Pb₄SnSe₃Te₂ [R3m, #160], biaxial ε_∥ = +1.5%, (112̄0) plane by r2SCAN -> atomic volume 31.8 Å³ per atom
Mn₂Zn₂N [P4/mmm, #123] by r2SCAN (remark: doubtful: it relaxed to a cell whose proportions differ from the given one's by over 8%) -> DOS within ~0.2 eV of E_F 0.499 states/eV per atom, spin polarization near the Fermi level -66.67 %, maximum local spin moment 3.888 Bohr magnetons
Hf₈Ru₃Au [P4/mmm, #123] by HSE06 (remark: doubtful) -> elastic stiffness constant C12 61.10 GPa
PdSnSe₄ [P2₁/c, #14] by rev-vdW-DF2 (remark: doubtful: it relaxed to a cell whose proportions differ from the given one's by over 8%) -> DOS within ~0.4 eV of E_F 0.495 states/eV per atom, isotropic shear modulus μ (Hill approximation) 10.44 GPa, VRH-averaged elastic modulus E 29.53 GPa, total energy with respect to the C2/m structure 88.11 meV per atom, ν (Hill average) 0.415, longitudinal wave velocity of the polycrystalline aggregate 3.441 km s⁻¹
ZrPtS₄ [P2/m, #10], ε_[001] = +0.5%, uniaxial by r²SCAN+D3(BJ) -> average electron effective mass 0.45 mₑ
B6NP4As [P3m1], at 5 GPa by HSE06 -> unit-cell parameter a 3.100 angstrom, lattice parameter c 15.39 angstrom, mass per unit volume 3.600 g cm⁻³, average nearest-neighbor distance ⟨d_NN⟩ 1.858 angstrom, distance from nitrogen to the closest atom in its first coordination shell 1.589 angstrom, maximum first-shell bond length around nitrogen 1.589 angstrom
WNi₄ [I4/m, #87] by LDA -> DOS within ~0.2 eV of E_F 0.920 states/eV per atom
alpha-SnO [P4/nmm, #129], [001]–[110] shear strain: +2.4% by HISS -> calculated smallest direct gap 2.955 eV [experimental value: unstrained SnO (P4/nmm): smallest direct gap 2.5 eV]
Hf₄TiCr [Amm2, #38] by HSE06 (remark: doubtful: it includes the strain energy of another functional's geometry) -> enthalpy of formation 0.29 eV per atom
ZnTe [P6₄22, #181], (101̄0)-plane biaxial strain: -3%, cell clamped out of plane by r²SCANh -> calculated smallest direct gap 1.610 eV [experimental value: unstrained ZnTe (zinc blende, F-43m): band gap 2.25 eV]
MnPd4Pt [C2/m], +3% biaxial strain in the (001) plane, other dimensions held by HSE06 -> calculated VBM–CBM gap 0.00 eV
Mn₂Ge [P6₃/mmc, #194], biaxial ε_∥ = +0.75%, (0001) plane by MS2 -> DOS within ~0.2 eV of E_F 0.547 states/eV per atom, spin polarization near the Fermi level -27.83 %, maximum local spin moment 2.793 Bohr magnetons